First-principles data

Crystal	Space group	Case	Functional	Remark	Result
LaRh6In5	Cmmm	neutral In vacancy (site 3 of 3), 36-atom cell, from the pure elements	PET-OMAD-S (machine-learned potential)	-	energy of formation 2.52 eV
Rh3Pt	I4/mmm	(100) surface, 3.8 Å film	r²SCAN+D3(BJ)-ATM	-	DOS within ~0.2 eV of E_F 2.042 states/eV per atom
TaWSSe3	P3m1	Bi atom occupying a W lattice site (next to 6 Se), 1 in 6	r²SCAN+D3(BJ)	-	lattice parameter a 3.407 angstrom; lattice constant c 25.53 angstrom; average distance from the impurity site to the 6 nearest atoms 2.816 angstrom; ΔV_atom/V_atom 3.665 %
GeSi7C7Sn	Cm	-	r²SCAN	-	lattice parameter a 10.79 angstrom; b-axis lattice constant 3.190 angstrom; lattice constant c 11.33 angstrom
Mn3FeB4	Pc	-	r²SCAN	-	computed bandgap energy 0.00 eV
MgAg2GeS4	I-4	-	DSH+SOC	-	computed maximum gap around the Fermi energy 3.024 eV; computed E_gap (HOMO-LUMO) 3.024 eV
Mo2RhNi	Pmmm	(110)-oriented surface, 6.6 Å film	vdW-DF-cx	-	DOS within ~0.2 eV of E_F 1.174 states/eV per atom
Hf2Si	I4/mcm	Pb substituting for Si, 1 in 8	MN15-L	-	DOS within ~0.4 eV of E_F 0.417 states/eV per atom
ordered Hf0.5Ti0.5V5	C2/m	-	HSE	-	computed bandgap energy 0.00 eV
Sr2PdIn2	C2/m	(010)-oriented surface, 8.8 Å film	r²SCAN	-	specific surface energy 0.73 J/m²
Ta2Rh3	Fdd2	(010)-oriented surface, 6.6 Å film	HSE	-	computed bandgap energy 0.00 eV
Zn3STe2	Imm2	(010) surface, 12.4 Å film	HISS	-	E_vac − E_CBM 3.34 eV
Nb2Ni2GeSi	Pmc21	-	r²SCAN	-	DOS within ~0.4 eV of E_F 0.592 states/eV per atom
CaTlInPbBr6	R3	-	r²SCAN	-	K_0 20 GPa
rhombohedral perovskite LaAlO3	-	Mo atom occupying an Al lattice site, 1 in 8	BLYP+U	-	net spin magnetisation per cell 3 μ_B; highest spin magnetic moment among all atomic sites 1.876 μ_B
NiSn	P6/mmm	(10-11) surface, 8.3 Å film	GGA-PBEsol	-	specific surface energy 1.33 J/m²
PtAu15	P-6m2	-	r²SCAN	-	lattice parameter a 5.726 angstrom; lattice constant c 9.818 angstrom
CaHf3N4	P63/mmc	neutral N self-interstitial, 48-atom cell	r²SCAN	-	DOS within ~0.4 eV of E_F 0.205 states/eV per atom
RuO2	Pa-3	Cr atom occupying a Ru lattice site, 1 in 8	SOGGA	-	DOS within ~0.4 eV of E_F 0.569 states/eV per atom; spin polarisation near the Fermi level -3.46 %; net spin magnetisation per cell 2.051 μ_B; highest spin magnetic moment among all atomic sites 2.317 μ_B
BaSrO2	P-6m2	(11-20) surface, 9.1 Å film	MACE-MPA-0 (machine-learned potential)	-	specific surface energy 0.71 J/m²
CrSCl	P3m1	-	DFT-LDA	-	average volume per atom 18.1 Å^3/atom
ordered PbSe0.5Te0.5	P4/nmm	(100)-oriented surface, 8.9 Å film	GGA-PBEsol	-	specific surface energy 0.30 J/m²
La3Rh9B2Ge	P-3m1	neutral La vacancy (site 2 of 2), 30-atom cell	r²SCAN+D3(BJ)-ATM	-	DOS within ~0.4 eV of E_F 0.698 states/eV per atom
PdSnSe2	-	(11-20)-oriented film, about 8 Å thick (on the ordered crystal's own axes), with Pb for the outermost Sn	HSE	-	computed bandgap energy 0.00 eV
Ba2RhPdGa	P4/nmm	(101)-oriented surface, 8.5 Å film	r²SCAN	-	average nearest-neighbor distance 2.775 angstrom; extent of the slab's atomic coordinates along the surface normal 7.235 angstrom; minimum nearest-neighbour distance 2.400 angstrom
Mg2ZrTiO6	P21/c	-	rSCAN	-	m_h* (harmonic average over directions) 0.819 m0
L21 TaCo2Ga	-	(110)-oriented surface, 6.2 Å film	GGA-PBEsol	doubtful	highest spin magnetic moment among all atomic sites 0.000 μ_B
Na2TiF6	P-31m	-	B3LYP	-	computed maximum gap around the Fermi energy 7.283 eV; computed E_gap (HOMO-LUMO) 7.283 eV
Cu3Pt2Ag4	Fmm2	-	r²SCAN	-	crystallographic density D_x 12.45 g/cc; average nearest-neighbor distance 2.678 angstrom; lattice parameter a 3.896 angstrom; b-axis lattice constant 12.03 angstrom; lattice constant c 11.52 angstrom; average distance d_avg from Pt to the 12 nearest atoms 2.748 angstrom
YTi2Ga2	I4/mmm	(100)-oriented surface, 6.0 Å film	HSE	doubtful: it includes the strain energy of another functional's geometry	specific surface energy 1.68 J/m²
BaAlAsPO8	P3m1	-	GGA-PBEsol	-	formation energy per atom -2.23 eV atom⁻¹
MgPb2SSe2	Imm2	(010)-oriented surface, 11.8 Å film	GGA-PBEsol	-	E_vac − E_CBM 3.37 eV